DFT results

* SiClF adsorbed on the Si-terminated Mo$_5$Si$_3$(110) surface: rev-vdW-DF2 minimum adsorbate–surface Si–Mo distance 2.50 angstrom, F–Si bond distance in the adsorbate 1.62 angstrom, Si–Cl bond distance in the adsorbate 2.09 angstrom
* perovskite SrTiO$_3$:La,Al (4 La_Sr + 4 Al_Ti per 8 f.u.), stress-free SQS, single configuration, sp. gr. Cc, pseudocubic c ≥ b ≥ a: PBEsol on r2SCAN+rVV10 geometries (remark: not checked against measurements) average Born effective charge of Ti along the a axis 5.98 e, average Z*$_{bb}$(Ti) 6.15 e, avg. Ti Born effective charge (BEC, cc component) 6.15 e, average Born effective charge of Al along the a axis 3.38 e, average Z*$_{bb}$(Al) 3.40 e, avg. Al Born effective charge (BEC, cc component) 3.40 e
* gaseous MoCl(CO)2⁺, triplet, cation of: dicarbonylchloromolybdenum: ωB97M-V//ωB97X-D3(BJ) (remark: the singlet is spin-contaminated, so the true gap is probably about twice this; a ground state's spin is unsure) E(singlet) − E(triplet) 0.27 eV
* freestanding (111)-oriented nonpolar Pbcn ZrO$_2$ thin film with a thickness of 2 cation layers, 5.0 x 5.6 x 5.2 Å reference cell for hkl, uncovered surfaces: r2SCAN+rVV10 (remark: the same calculation in HSE06 missed its lab check; the Pbcn crystal isn't quite a minimum; it may have no barrier to the lower form; only metastable; the k-mesh can miss a band edge) depth of the bulk valence band maximum below the average of the two surface vacuum levels 7.22 eV
* formation of [Ru(C$_5$H$_7$O$_2$)(H$_2$O)$_4$]²⁺ and 2 H$_2$O from [Ru(H$_2$O)$_6$]³⁺ and C$_5$H$_7$O$_2$⁻ in aqueous solution, ligand, in any protonation state: acetylacetonate: ωB97M-V/SMD//B3LYP-D4 with 12 explicit outer waters (remark: this method missed its lab check; the method's mean absolute error on like measurements is 1.8 log units) binding constant expressed as log10 K at 25 °C 16.4, standard free energy of reaction (ΔG°_r, 25 °C) -93.8 kJ mol⁻¹
* amorphous indium-gallium oxide (1:1 In:Ga), In atom (bonded to 6 O; 3.30 Å from the defect) at interstitial H (charge -1; as a hydroxyl; nearest metals Ga at 2.5 Å, In at 2.6 Å, In at 2.8 Å, In at 2.9 Å and In at 3.0 Å): HSE06 on r2SCAN geometries (remark: such values missed their lab check, which had only other elements; a learned potential made the glass; metals trap two of the electrons, and in HSE06 such forms are almost never as stable as charge +1; includes a lasting rearrangement of the glass) C_Q(¹¹⁵In) -97 MHz
* substitutional Ge at the Al site 2.2 Å below the Al/Rh-terminated RhAl(110) surface: BEEF-vdW on rescaled rev-vdW-DF2 geometries (remark: the same calculation in rev-vdW-DF2 missed its lab check on pure metals) Ge_Al defect formation energy with chemical potentials from solid Ge and solid Al 1.35 eV, E$_{seg}$ (vs. equivalent site 4.3 Å deep, negative when this site is preferred) -0.26 eV
* amorphous SiO$_2$ with 4.1×10¹⁴ OH/cm², reaction [CH3O3S]* + MoO2Cl2 → Cl* + [CH3O3S]MoO2Cl at a full inhibitor layer of methanesulfonic acid (bound by MeSO3H + OH* → CH3SO3* + H2O; 3.4 per nm²), less one molecule per cell,, 1.45 nm² supercell: r2SCAN+rVV10 (remark: one patch of a glass that a learned potential made; the slab has a lower form) q$_{Bader}$ of the reacting Si atom at the transition state 3.25 e, q$_{Bader}$ of the reacting O atom at the transition state -1.45 e, q$_{Bader}$ of the reacting Mo atom at the transition state 2.56 e, q$_{Bader}$ of the reacting Cl atom at the transition state -0.68 e
* gas-phase addition reaction of WOF$_4$ with SiH$_4$ giving WH(SiH$_3$O)F$_4$: transition-state theory with Eckart tunneling on PBE0-D3(BJ)//ωB97X-D3(BJ) (remark: not checked against measurements; may be far slower at low pressure) log10 rate constant (cm3 molecule-1 s-1, 100 °C, high-P limit) -27.5, log10 rate constant (cm3 molecule-1 s-1, 200 °C, high-P limit) -24.4, log10 rate constant (cm3 molecule-1 s-1, 300 °C, high-P limit) -22.4, log10 rate constant (cm3 molecule-1 s-1, 400 °C, high-P limit) -20.9
* system of two uncharged Ba atoms in free space, lowest-lying state found, unrestricted orbitals: scalar-relativistic ωB97M-V (remark: unlike r2SCAN's) number of spin-up minus spin-down electrons with the atoms 1.3 Å apart 2, number of spin-up minus spin-down electrons with the atoms 1.4 Å apart 4, number of spin-up minus spin-down electrons with the atoms 1.5 Å apart 2, number of spin-up minus spin-down electrons with the atoms 1.6 Å apart 2
* O vacancy near the interface of a HfO$_2$ and SiO$_2$ bilayer on Si(110), HfO$_2$ outermost, amorphous HfO$_2$ side of the first SiO$_2$/HfO$_2$ boundary, interface 2, depth 0.9 Å, site coordinated to 3 Hf: DFT-HSE06 (remark: one site in one model; a metastable level; this method missed its lab check) vertical trap level E$_T$ − E$_V$(Si) for charge +1 → 0 1.67 eV, energy gained by relaxing the defect in charge state 0 from the geometry of charge state +1 1.01 eV, total mass-weighted displacement, +1/0 5.5 amu^½ Å
* vitreous HfSiO$_4$, reaction Hf-O + H2O → Hf-OH + H-O of one molecule with one Hf-O bond, attack on the Hf of an HfO5 unit at one 2.1 Å bond chosen for a low saddle point, leaving O shared by 3 Hf at 97° and 108° to that bond: r2SCAN+rVV10 (remark: this method missed its lab check on reaction energies; a learned potential made the glass; the search is unsure in glasses with a metal; the attacked bond doesn't fully break) ΔG$_r$ (T = 25 °C, p$_i$ = 1 bar for every gas) -0.37 eV, ΔG$_r$ (T = 400 °C, p$_i$ = 1 bar for every gas) 0.21 eV, ΔG$_r$ (T = 900 °C, p$_i$ = 1 bar for every gas) 0.94 eV